Computed values

the (210) twin boundary in MnP-type NiSi / LAK + Landauer transport (remark: the same calculation in r2SCAN missed its lab check on pure metals' clean boundaries) / Sharvin-corrected specific resistance: 1.33 fΩ m² / average reflection probability R: 44.6 % / Landauer conductance per unit area: 0.3367 ×10¹⁵ S/m²
asymmetric 43.1° grain boundary (3 -15 5)/(13 -9 3) (Σ37) in CsCl-type RuAl / LAK + Landauer transport (remark: the same calculation in r2SCAN missed its lab check on pure metals' clean boundaries) / Sharvin-corrected specific resistance: 1.72 fΩ m² / R̄ (incident from (3 -15 5) grain): 69.1 % / R̄ (incident from (13 -9 3) grain): 69.9 % / Landauer conductance per unit area: 0.4047 ×10¹⁵ S/m²
N-terminated (111) interface of NaCl-structure TaN with (111)-oriented FCC Al, listed from the bottom up, matched at 13:16 surface cells, strained by up to 0.4%, each crystal's close-packed rows turned from the last one's by 14° / PBEsol + Landauer transport (remark: the same calculation in r2SCAN missed its lab check on sharp joins of pure metals; an idealized interface) / Sharvin-corrected specific resistance: 2.99 fΩ m² / average electron reflection probability R from the lower TaN side: 83.5 % / 1 − T̄ for electrons incident from the upper Al (T̄ = mean transmission probability): 81.4 % / Landauer conductance per unit area: 0.2757 ×10¹⁵ S/m²
Σ3 [1-10] (441)/(225) asymmetric tilt boundary in fcc gold / r2SCAN + Landauer transport (remark: this method missed its lab check) / Sharvin-corrected specific resistance: 0.113 fΩ m² / R̄ (incident from (441) grain): 10.2 % / R̄ (incident from (225) grain): 8.00 % / Landauer conductance per unit area: 0.8034 ×10¹⁵ S/m²
the Al-terminated θ-CuAl2(110) / Si-terminated fluorite NiSi2(111) junction, listed from the bottom up, matched at 4:7 surface cells, strained by up to 2.5%, each crystal's close-packed rows turned from the last one's by 9° / r2SCAN + Landauer transport (remark: this method missed its lab check on sharp joins of pure metals; an idealized interface; a lower structure may exist) / Sharvin-corrected specific resistance: 2.96 fΩ m² / average electron reflection probability R from the lower CuAl2 side: 74.3 % / average reflection probability of electrons arriving from the overlying NiSi2: 63.4 % / Landauer conductance per unit area: 0.2324 ×10¹⁵ S/m²
the Σ5 (430)/(100)[001] asymmetric tilt grain boundary in bcc Nb / r2SCAN + Landauer transport (remark: this method missed its lab check; may depend on the cell's size) / Sharvin-corrected specific resistance: 0.620 fΩ m² / R̄ (incident from (430) grain): 53.5 % / R̄ (incident from (100) grain): 54.8 % / Landauer conductance per unit area: 0.8737 ×10¹⁵ S/m²
Σ13 (510)[001] symmetric tilt grain boundary in bcc Mo / LAK + Landauer transport (remark: the same calculation in r2SCAN missed its lab check) / Sharvin-corrected specific resistance: 0.621 fΩ m² / average reflection probability R: 42.6 % / Landauer conductance per unit area: 0.6859 ×10¹⁵ S/m²
Σ11 (77-1)/(-5-57)[1-10] asymmetric tilt grain boundary in fcc Al / PBEsol + Landauer transport (remark: the same calculation in r2SCAN missed its lab check) / Sharvin-corrected specific resistance: 0.350 fΩ m² / R̄ (incident from (77-1) grain): 33.4 % / R̄ (incident from (-5-57) grain): 34.4 % / Landauer conductance per unit area: 0.9676 ×10¹⁵ S/m²
the L12 Al3Sc(111) / Si-terminated fluorite NiSi2(111) junction, listed from the bottom up, matched at 3:7 surface cells, strained by up to 0.3%, each crystal's close-packed rows turned from the last one's by 11° / r2SCAN + Landauer transport (remark: this method missed its lab check on sharp joins of pure metals; an idealized interface) / Sharvin-corrected specific resistance: 2.49 fΩ m² / average electron reflection probability R from the lower Al3Sc side: 56.7 % / average reflection probability of electrons arriving from the overlying NiSi2: 59.7 % / Landauer conductance per unit area: 0.2332 ×10¹⁵ S/m²
the asymmetric 46.8° grain boundary (1 -12 8)/(14 -3 2) (Σ19) in fluorite CoSi2 / r2SCAN + Landauer transport (remark: this method missed its lab check on pure metals' clean boundaries; a lower structure may exist; may depend on the cell's size; may not be converged) / Sharvin-corrected specific resistance: 1.91 fΩ m² / R̄ (incident from (1 -12 8) grain): 60.4 % / R̄ (incident from (14 -3 2) grain): 60.2 % / Landauer conductance per unit area: 0.3162 ×10¹⁵ S/m²
fcc Cu(111) / 7 atomic planes of N-terminated rock-salt TiN(111) / hcp Ru(0001) junction, listed from the bottom up, matched at 13:9:12 surface cells, strained by up to 2.5%, each crystal's close-packed rows turned from the last one's by 14° then 30° / LAK + Landauer transport (remark: the same calculation in r2SCAN missed its lab check on sharp joins of pure metals; an idealized interface) / Sharvin-corrected specific resistance: 3.23 fΩ m² / average electron reflection coefficient, incident from the bottom Cu: 77.4 % / 1 − T̄ for electrons incident from the upper Ru (T̄ = mean transmission probability): 85.5 % / Landauer conductance per unit area: 0.2518 ×10¹⁵ S/m²
Σ43 (761)[-111] symmetric tilt grain boundary in bcc W / LAK + Landauer transport (remark: the same calculation in r2SCAN missed its lab check) / Sharvin-corrected specific resistance: 1.25 fΩ m² / average reflection probability R: 46.8 % / Landauer conductance per unit area: 0.3758 ×10¹⁵ S/m²
the asymmetric 22.6° grain boundary (13 -11 3)/(7 13 -9) (Σ13) in CsCl-type NiAl / PBEsol + Landauer transport (remark: the same calculation in r2SCAN missed its lab check on pure metals' clean boundaries) / Sharvin-corrected specific resistance: 0.619 fΩ m² / R̄ (incident from (13 -11 3) grain): 39.0 % / R̄ (incident from (7 13 -9) grain): 40.1 % / Landauer conductance per unit area: 0.6387 ×10¹⁵ S/m²
fcc Cu(001) / fcc Rh(001) interface, listed from the bottom up, matched at 10:9 surface cells, strained by up to 0.4%, each crystal's close-packed rows turned from the last one's by 18° / r2SCAN + Landauer transport (remark: this method missed its lab check; an idealized interface; it has moments that may be an artifact) / Sharvin-corrected specific resistance: 0.555 fΩ m² / average electron reflection coefficient, incident from the bottom Cu: 25.4 % / 1 − T̄ for electrons incident from the upper Rh (T̄ = mean transmission probability): 65.9 % / Landauer conductance per unit area: 0.8220 ×10¹⁵ S/m²
the L12 Al3Sc(111) / Si-terminated fluorite CoSi2(111) junction, listed from the bottom up, matched at 3:7 surface cells, strained by up to 0.3%, each crystal's close-packed rows turned from the last one's by 11° / PBEsol + Landauer transport (remark: the same calculation in r2SCAN missed its lab check on sharp joins of pure metals; an idealized interface) / Sharvin-corrected specific resistance: 1.96 fΩ m² / average electron reflection probability R from the lower Al3Sc side: 47.2 % / average reflection probability of electrons arriving from the overlying CoSi2: 65.2 % / Landauer conductance per unit area: 0.2872 ×10¹⁵ S/m²
3.5 O atoms per nm² between two hcp Ru(0001) crystals, listed from the bottom up, close-packed rows parallel / r2SCAN + Landauer transport (remark: this method missed its lab check on sharp joins of pure metals; an idealized interface) / Sharvin-corrected specific resistance: 0.195 fΩ m² / average reflection probability R: 24.9 % / Landauer conductance per unit area: 1.275 ×10¹⁵ S/m²